DFT results

SiO2 on Si0.75Ge0.25(110) strained to Si, Si dangling bond (backed by two O and one Si) with P in place of the Si (charge 0; 1.5 Å into the amorphous SiO2 from the interface; nearest its centre are P at 0.0 Å, O at 1.6 Å and O at 1.6 Å) in a stack / PBEsol on HSE06 geometries (remark: atoms' shifts narrowly missed their lab check; one small model of the interface) / initial-state O 1s binding-energy shift caused by the defect (one atom 3.7 Å from the defect's centre, the higher in value of 2 sorts there): 0.07 eV / initial-state O 1s binding-energy shift caused by the defect (mean over 2 atoms 3.8 Å from the defect's centre): 0.07 eV / initial-state O 1s binding-energy shift caused by the defect (one atom 3.9 Å from the defect's centre): 0.07 eV / initial-state O 1s binding-energy shift caused by the defect (one atom 4.1 Å from the defect's centre): -0.01 eV / initial-state Si 2p binding-energy shift caused by the defect (one atom 4.1 Å from the defect's centre): 0.00 eV
a-Al2O3-coated a-In3GaZn2O8, O vacancy (charge +2; 0.6 Å into the amorphous In3GaZn2O8 from the interface; nearest its centre are O at 2.0 Å, Al at 2.0 Å and In at 2.3 Å) in a stack / PBEsol on HSE06 geometries (remark: atoms' shifts narrowly missed their lab check; one small model of the interface; includes a wider rearrangement of the stack; atoms move off their sites) / initial-state O 1s binding-energy shift caused by the defect (one atom 3.0 Å from the defect's centre, the lower in value of 2 sorts there): 0.35 eV / initial-state O 1s binding-energy shift caused by the defect (one atom 3.0 Å from the defect's centre, the higher in value of 2 sorts there): 0.68 eV / initial-state Ga 2p binding-energy shift caused by the defect (one atom 3.0 Å from the defect's centre): 0.17 eV / initial-state Al 2p binding-energy shift caused by the defect (one atom 3.0 Å from the defect's centre): 1.06 eV / initial-state Al 2p binding-energy shift caused by the defect (one atom 3.1 Å from the defect's centre): 1.32 eV / initial-state O 1s binding-energy shift caused by the defect (one atom 3.2 Å from the defect's centre): 0.81 eV
a-Al2O3-coated a-InGaZn4O7, N on O's site with added H (charge +5; spin moment 1 μB; 6.7 Å into the amorphous InGaZn4O7 from the interface; nearest its centre are H at 1.0 Å, N at 1.0 Å and O at 1.6 Å) in a stack / PBEsol on HSE06 geometries (remark: atoms' shifts narrowly missed their lab check; one small model of the interface; includes a wider rearrangement of the stack; an unsure alignment; atoms move off their sites) / initial-state O 1s binding-energy shift caused by the defect (one atom 1.6 Å from the defect's centre): 2.72 eV / initial-state O 1s binding-energy shift caused by the defect (one atom 1.7 Å from the defect's centre): 1.74 eV / initial-state O 1s binding-energy shift caused by the defect (one atom 1.8 Å from the defect's centre): 2.96 eV / initial-state Zn 2p binding-energy shift caused by the defect (one atom 2.7 Å from the defect's centre, the lower in value of 2 sorts there): 1.01 eV / initial-state Zn 2p binding-energy shift caused by the defect (one atom 2.7 Å from the defect's centre, the higher in value of 2 sorts there): 1.19 eV / initial-state O 1s binding-energy shift caused by the defect (one atom 2.8 Å from the defect's centre): 0.24 eV
a-ZrO2-coated a-Al2O3, O vacancy (charge +2; 5.7 Å into the amorphous ZrO2 from the interface; nearest its centre are O at 0.8 Å, Zr at 1.8 Å and O at 2.0 Å) in a stack / PBEsol on HSE06 geometries (remark: atoms' shifts narrowly missed their lab check; one small model of the interface; includes a wider rearrangement of the stack) / initial-state O 1s binding-energy shift caused by the defect (one atom 0.8 Å from the defect's centre): 0.39 eV / initial-state Zr 3d binding-energy shift caused by the defect (one atom 1.8 Å from the defect's centre): 0.41 eV / initial-state O 1s binding-energy shift caused by the defect (one atom 2.0 Å from the defect's centre): 1.08 eV / initial-state Zr 3d binding-energy shift caused by the defect (one atom 2.2 Å from the defect's centre): -0.03 eV / initial-state Zr 3d binding-energy shift caused by the defect (one atom 2.4 Å from the defect's centre): 0.50 eV / initial-state O 1s binding-energy shift caused by the defect (one atom 2.6 Å from the defect's centre): 0.01 eV
Al2O3 on gallium-terminated (001) GaAs, Ga dangling bond (backed by two As and one O) (charge -1; 0.1 Å into the GaAs from the interface; nearest its centre are Ga at 0.0 Å, O at 2.1 Å and As at 2.6 Å) in a stack / PBEsol on HSE06 geometries (remark: atoms' shifts narrowly missed their lab check; one small model of the interface) / initial-state O 1s binding-energy shift caused by the defect (one atom 3.3 Å from the defect's centre): -0.19 eV / initial-state O 1s binding-energy shift caused by the defect (one atom 3.5 Å from the defect's centre): -0.19 eV / initial-state O 1s binding-energy shift caused by the defect (mean over 2 atoms 3.6 Å from the defect's centre): -0.21 eV / initial-state Al 2p binding-energy shift caused by the defect (one atom 3.6 Å from the defect's centre): -0.22 eV / initial-state Ga 2p binding-energy shift caused by the defect (one atom 3.7 Å from the defect's centre): -0.36 eV / initial-state O 1s binding-energy shift caused by the defect (one atom 3.8 Å from the defect's centre): -0.15 eV